r²SCAN+rVV10 predicts that 2H-molybdenum(IV) selenide has a crystal density of 6.81 g/cm^3 and a cohesive energy per atom of 4.56 eV atom⁻¹. Experimentally, MoSe2 (P63/mmc) has a density of 6.9 g/cm³ (2H) and a cohesive energy of 4.55 eV per atom (heats of formation).
r2SCAN predicts that TiFeAs (Pnma) has a crystal density of 7.00 g/cm^3, an E_hull (compound itself excluded from the hull) of 38 meV/atom, a cohesive energy per atom of 4.74 eV atom⁻¹ and a DOS(EF) of 0.50 per eV per atom.
r2SCAN predicts that Cu2PtRuO5 (Pm) has a crystal density of 8.15 g/cm^3, an E_hull (compound itself excluded from the hull) of 64 meV/atom, a cohesive energy per atom of 4.58 eV atom⁻¹ and a DOS(EF) of 0.26 per eV per atom.
r²SCAN+rVV10 gives SrYAgTe₃ (Pnma) a crystal density of 5.95 g/cm^3 and a cohesive energy per atom of 4.26 eV atom⁻¹.